{"compound": "(112)-oriented Bi4PtPd15 surface", "space_group": "P4/mmm, No. 123", "method": "r2SCAN", "E_surf [J/m²]": 1.23}
{"compound": "(110)-oriented tetragonal tungsten disilicide surface", "space_group": "I4/mmm, No. 139", "method": "PBEsol", "E_surf [J/m²]": 2.56}
{"compound": "(312)-oriented In2ZnCu2S5 surface", "space_group": "Cm, No. 8", "method": "r2SCAN+rVV10", "E_surf [J/m²]": 0.67}
{"compound": "(010)-oriented W5Nb2Ta5 surface", "space_group": "C2/m, No. 12", "method": "r2SCAN", "E_surf [J/m²]": 2.87}
{"compound": "(110)-oriented In3Rh4Sc surface", "space_group": "Im-3m, No. 229", "method": "r2SCAN", "E_surf [J/m²]": 1.41}
{"compound": "(111)-oriented TaTi2Si2 surface", "space_group": "P4/mbm, No. 127", "method": "r2SCAN", "E_surf [J/m²]": 2.46}
{"compound": "La2MoO6", "space_group": "I-42m", "system": "(103) surface", "method": "r2SCAN", "E_surf [J/m²]": 0.60}
{"compound": "(221)-oriented Ti8C2N3 surface", "space_group": "C2/m, No. 12", "method": "r2SCAN", "E_surf [J/m²]": 1.93}
{"compound": "KMgSbTe3", "space_group": "P21/m", "system": "(10-2) surface", "method": "r2SCAN+rVV10", "E_surf [J/m²]": 0.35}
{"compound": "NaZnGe", "space_group": "Imm2", "system": "(010) surface", "method": "r2SCAN", "E_surf [J/m²]": 0.45}
{"compound": "(211)-oriented CsCl-type InY surface", "method": "r2SCAN", "E_surf [J/m²]": 1.02}
{"compound": "(0001)-oriented InZnGd surface", "space_group": "P63/mmc, No. 194", "method": "r2SCAN", "E_surf [J/m²]": 1.07}